Formula & Symmetry & Theory & Remark & Result \\
\hline
LiAc$_{2}$RhO$_{6}$ & C2/m & r2SCAN & - & per-atom electron population of the occupied Rh(4d) states 6.6; centre of gravity of the occupied Rh 4d states with respect to the Fermi energy -4.44 eV; per-atom electron population of the occupied Ac(6d) states 1.0; centre of gravity of the occupied Ac 6d states with respect to the Fermi energy -3.38 eV; per-atom electron population of the occupied Ac(5f) states 0.4; centre of gravity of the occupied Ac 5f states with respect to the Fermi energy -3.02 eV \\
CoCu7 & Fm-3m & r2SCAN & - & L* 88; redness (a*) 0.00; CIE 1976 b* coordinate 9; CIELAB chroma 9 \\
Sr$_{3}$Ca$_{2}$Pt$_{2}$ & C2/c & r2SCAN & - & cell volume per atom 33.0 Å3/atom \\
SnGe & P6$_{3}$mc & r2SCAN & - & cell volume per atom 28.7 Å3/atom \\
HfZrTiNi$_{3}$PdAs$_{4}$ & Pm & r2SCAN & - & NN Ni–As separation 2.34 angstrom; NN Pd–As separation 2.49 angstrom; NN Ti–As separation 2.51 angstrom; NN Zr–As separation 2.72 angstrom; NN Hf–As separation 2.77 angstrom \\
Ti$_{2}$PdPt$_{3}$ & Cmmm & r2SCAN & - & per-atom electron population of the occupied Ti(3d) states 2.8; centre of gravity of the occupied Ti 3d states with respect to the Fermi energy -2.67 eV; per-atom electron population of the occupied Pd(4d) states 9.2; centre of gravity of the occupied Pd 4d states with respect to the Fermi energy -3.73 eV; per-atom electron population of the occupied Pt(5d) states 8.9; centre of gravity of the occupied Pt 5d states with respect to the Fermi energy -4.09 eV \\
KZnP & P$\bar{6}$m2 & r2SCAN+rVV10 & - & in-plane (ab) hole effective mass 0.31 m_e; c-axis hole effective mass 8.9 m_e \\
PdCuGa$_{6}$ & C2/m & r2SCAN & - & Im ε$_{inter}$ at ħω = 0.5 eV 70; Im ε$_{inter}$ at ħω = 0.75 eV 55; Im ε$_{inter}$ at ħω = 1 eV 37; Im ε$_{inter}$ at ħω = 1.25 eV 34; Im ε$_{inter}$ at ħω = 1.5 eV 34; Im ε$_{inter}$ at ħω = 2 eV 30 \\
TaNbMo$_{4}$ & Cmmm & r2SCAN & - & formation energy from the elements -0.15 eV per atom \\
AgRhBr$_{4}$ & C2/m & r2SCAN with spin–orbit coupling & - & magnitude of the valence-band spin splitting 0.00 meV; valence-band spin-splitting constant 0.00 eV Å; spin splitting of the conduction band 0.00 meV; spin-splitting coefficient α$_{CB}$ 0.00 eV Å \\
Tl$_{3}$NdY$_{2}$Se$_{6}$ & C2/m & r2SCAN+rVV10 shifted to the HSE06 gap & 4f levels left out & calculated offset of the absorption onset above the band gap 1.05 eV; E$_{onset}$ (direct absorption, α = 10/μm) 3.45 eV; α at 589 nm (direct transitions only) 0.00 per μm; ideal solar cell efficiency for a 0.5 μm thick absorber with direct absorption only 4.5 % \\
Sc$_{2}$CuAl$_{3}$ & R$\bar{3}$m & r2SCAN & - & B$_{0}$ 101 GPa \\